Calculated properties

RPBE-D3//r2SCAN+rVV10 run on OH on the rutile GeO2 (110) surface, bare, coverage 0.93 per nm², intact (remark: not checked against measurements; a self-trapped state could be lower; the gap nearly closes, so it's sensitive to the cell and method; depends on the slab's thickness) finished: adsorption energy E_ads (negative = exothermic) = -1.38 eV
BEEF-vdW on rev-vdW-DF2 geometries run on clean θ-TaN(0001) slab terminated in Ta, ordered monolayer of the thiol C4H10S (R-SH → RS* + ½ H2, R = butyl) (remark: this kind of calculation missed its lab check) finished: most favourable monolayer density in terms of energy per molecule (of 3.84, 4.48 and 5.38) = 3.84 molecules/nm²
rev-vdW-DF2 run on I adatom on Si-terminated NiSi2(111) at an I precoverage of 6.1 nm⁻², 1.15 nm² cell (remark: this method missed its lab check on clean surfaces) finished: E_ads (negative if bound) = -1.97 eV, change in adsorption energy relative to the clean surface (positive = weaker binding) = 0.55 eV
harmonic transition-state theory on rev-vdW-DF2 run on NH* + O* → OH* + N* on the aluminum-terminated (10-11) surface of Ni2Al3 (remark: this method missed its lab check on barriers; a much lower path may exist) finished: log10 k_fwd (s⁻¹ per site, unit coverages) at 200 °C = -5.8, log10 k_fwd (s⁻¹ per site, unit coverages) at 300 °C = -2.6, log10 k_fwd (s⁻¹ per site, unit coverages) at 400 °C = -0.2, log10 of the reverse rate constant in s⁻¹ at 300 °C, per site at unit coverages = 0.0
rev-vdW-DF2 run on ZrCl4 adsorbed on the bare W2N(001) surface (tetragonal, β-Mo2N structure), coverage 0.68 per nm², intact (remark: the same calculation in r2SCAN+rVV10 missed its lab check; the surface is metastable, as it has a lower form) finished: adsorption energy E_ads (negative = exothermic) = -4.44 eV
PBEsol on HSE06 geometries run on monoclinic HfO2 (space group P2_1/c), N_O–S_O center, charge 0, spin 1/2, on the O site with 4 Hf at a mean 2.20 Å and the O site with 3 Hf at a mean 2.08 Å, about C1 symmetry, nucleus: O with 4 Hf at 2.14 to 2.30 Å, 5.36 Å from the atom with the most spin (remark: this charge is never the stable one) finished: ¹⁷O isotropic hyperfine coupling constant = -5.89 MHz, ¹⁷O anisotropic HFCC A_aniso (A∥ = A_iso + 2A_aniso) = -2.38 MHz, site spin magnetisation (Voronoi-cell integration) = 0.019 electrons
r2SCAN+rVV10 + transition-state theory with a kT/h prefactor run on Si3≡Si• dangling bond near the HfO2/Si(001) interface, 0.7 Å into the Si from interface 2, the lower (001) face of Si against HfO2, total charge 0, reaction: Si-H + NH3 → Si-NH2 + H2 (remark: one path at one site in one model; an end point may not be fully relaxed; more than one step, with one saddle converged; not checked against measurements) finished: order of magnitude, log10(k/s⁻¹), of the forward rate with zero-point vibrational energy correction at 125 °C = -0.9, order of magnitude, log10(k/s⁻¹), of the forward rate with zero-point vibrational energy correction at 400 °C = 5.0
ωB97M-V//ωB97X-D3(BJ) run on exit-channel complex of the gas-phase SiCl3CH2CH3 + Zn(C2H5)2 → SiCl2(CH2CH3)2 + Zn(C2H5)Cl ligand exchange, singlet (remark: not checked against measurements) finished: H_rel (298 K, separated reactants as zero) = -114.6 kJ mol⁻¹